Computed values

With transition-state theory on ωB97M-V//r2SCAN+rVV10, we obtain for bis(ethylcyclopentadienyl)ruthenium adsorbed on a full inhibitor layer of 1,3-dimethylimidazol-2-ylidene (bound by IMe + H* → C5H9N2*; 0.7 per nm²) on amorphous SiO2 with 4.1 OH per nm² (1.45 nm² cell) (remark: not checked against measurements; one patch of a glass that a learned potential made; the slab has a lower form; with estimated vibrations) an activation energy of non-dissociative desorption at 250 °C (Arrhenius) of 1.04 eV, a base-10 logarithm of the rate constant for desorption of the intact molecule in s⁻¹ at 150 °C of 5.8, a base-10 logarithm of the rate constant for desorption of the intact molecule in s⁻¹ at 250 °C of 8.2 and a base-10 logarithm of the rate constant for desorption of the intact molecule in s⁻¹ at 350 °C of 9.8. With transition-state theory on rev-vdW-DF2//r2SCAN+rVV10, we obtain for bis(cyclopentadienyl)dimethylhafnium adsorbed on a full inhibitor layer of pyridine (bound by pyridine → pyridine*; 2.5 per nm²), less one molecule per cell, on bare Ru(0001) (1.57 nm² cell) (remark: not checked against measurements; with estimated vibrations) an activation energy of non-dissociative desorption at 250 °C (Arrhenius) of 1.52 eV, a base-10 logarithm of the rate constant for desorption of the intact molecule in s⁻¹ at 150 °C of 2.2, a base-10 logarithm of the rate constant for desorption of the intact molecule in s⁻¹ at 250 °C of 5.7 and a base-10 logarithm of the rate constant for desorption of the intact molecule in s⁻¹ at 350 °C of 8.0. Calculations on bis(ethylcyclopentadienyl)ruthenium adsorbed on a full inhibitor layer of 2,2,6,6-tetramethyl-3,5-heptanedione (enol) (bound by Hthd + NH2* → C11H19O2* + NH3; 1.7 per nm²) on a-Si3N4 with 4.3 NH2/nm² and 4.3 NH/nm² (1.16 nm² cell) with transition-state theory on rev-vdW-DF2//r2SCAN+rVV10 (remark: not checked against measurements; one patch of a glass that a learned potential made; the slab has a lower form; with estimated vibrations) yield an activation energy of non-dissociative desorption at 250 °C (Arrhenius) of 0.61 eV, a base-10 logarithm of the rate constant for desorption of the intact molecule in s⁻¹ at 150 °C of 10.9 and a base-10 logarithm of the rate constant for desorption of the intact molecule in s⁻¹ at 250 °C of 12.3.